First-principles data

When In8P7As in R3, rhombohedral (-1.2% uniaxial strain parallel to [0001]) is calculated with GFN1-xTB (tight binding), the E(ε) − E(0) is 0.881 meV/atom and the stress along the uniaxial loading direction (positive for tension) is -0.965 GPa. When In3V3N8 in Pm, monoclinic ((001) in-plane biaxial strain of +1.2%) is calculated with PET-OMAD-S (machine-learned potential), the E(ε) − E(0) is 1.817 meV/atom and the average in-plane stress (σ_xx + σ_yy)/2 (tensile > 0) is 1.601 GPa. When anatase-type ZrO2 in I41/amd (+3% biaxial strain in the (001) plane, other dimensions held) is calculated with rigid-ion Morse (force field), the E(ε) − E(0) is 43.09 meV/atom and the average in-plane stress (σ_xx + σ_yy)/2 (tensile > 0) is 14.71 GPa. We ran LDA (VWN) on WMoS2Se2 in P3m1, trigonal ((0001) in-plane biaxial strain of -2.4%) (remark: doubtful: it includes the strain energy of another functional's geometry) and found that its E(ε) − E(0) is 5.030 meV/atom.